formula	case	theory	remark	result
HI adsorbed on H-terminated Si(100)-(2×1) with one H per dimer atom	adsorbed as the whole molecule, 0.85 per square nanometre	r2SCAN+rVV10	-	deformation energy of the surface 0.00 eV; deformation energy of the adsorbate 0.00 eV; interaction energy of the deformed adsorbate and surface -0.16 eV; nonlocal dispersion term of the adsorption energy -0.13 eV; zero-point energy change on adsorption 0.01 eV; highest harmonic wavenumber of the adsorbate 2284 cm-1
HNMe2 adsorbed on a free sheet of graphene	adsorbed as the whole molecule, 0.77 per square nanometre	r2SCAN+rVV10	-	deformation energy of the surface 0.00 eV; deformation energy of the adsorbate 0.00 eV; interaction energy of the deformed adsorbate and surface -0.31 eV; nonlocal dispersion term of the adsorption energy -0.19 eV
MeCN adsorbed on bare Cu(111)	coverage 1.14 per nm², intact	r2SCAN+rVV10	-	deformation energy of the surface 0.07 eV; deformation energy of the adsorbate 0.03 eV; interaction energy of the deformed adsorbate and surface -0.72 eV; nonlocal dispersion term of the adsorption energy -0.23 eV; zero-point energy change on adsorption 0.02 eV; highest harmonic wavenumber of the adsorbate 3120 cm-1
AlMe3 adsorbed on GaN(0001), with NH2 on three in four of the top Ga atoms and NH3 on the rest	adsorbed as the whole molecule, 0.95 per square nanometre	r2SCAN+rVV10	the slab has an unscreened polarization field	deformation energy of the surface 0.41 eV; deformation energy of the adsorbate 0.56 eV; interaction energy of the deformed adsorbate and surface -2.12 eV; nonlocal dispersion term of the adsorption energy -0.36 eV
Hf(NMe2)4 adsorbed on hydroxylated monoclinic HfO2(-111), with 2.3 terminal OH and 2.3 bridging OH per nm²	adsorbed as the whole molecule, 0.76 per square nanometre	r2SCAN+rVV10	at best metastable, as a reacted form is lower in r2SCAN+rVV10	deformation energy of the surface 1.52 eV; deformation energy of the adsorbate 3.13 eV; interaction energy of the deformed adsorbate and surface -7.75 eV; nonlocal dispersion term of the adsorption energy -1.19 eV
SO2/H(1 ML, fcc)/Ru(0001)	adsorbed as the whole molecule, 0.99 per square nanometre	r2SCAN+rVV10	a bond of the surface opens	deformation energy of the surface 1.12 eV; deformation energy of the adsorbate 0.18 eV; interaction energy of the deformed adsorbate and surface -2.14 eV; nonlocal dispersion term of the adsorption energy -0.33 eV; zero-point energy change on adsorption 0.07 eV; highest harmonic wavenumber of the adsorbate 1237 cm-1
NH adsorbed on bare anatase TiO2(101)	coverage 0.86 per nm², intact	r2SCAN+rVV10	a bond of the surface opens	deformation energy of the surface 2.62 eV; deformation energy of the adsorbate 0.01 eV; interaction energy of the deformed adsorbate and surface -4.47 eV; nonlocal dispersion term of the adsorption energy -0.12 eV; zero-point energy change on adsorption 0.24 eV; highest harmonic wavenumber of the adsorbate 3384 cm-1
adsorbed HCl on Ge(111):H with every surface Ge site bearing one H	adsorbed as the whole molecule, 0.80 per square nanometre	r2SCAN+rVV10	-	deformation energy of the surface 0.01 eV; deformation energy of the adsorbate 0.00 eV; interaction energy of the deformed adsorbate and surface -0.14 eV; nonlocal dispersion term of the adsorption energy -0.08 eV; zero-point energy change on adsorption 0.02 eV; highest harmonic wavenumber of the adsorbate 2783 cm-1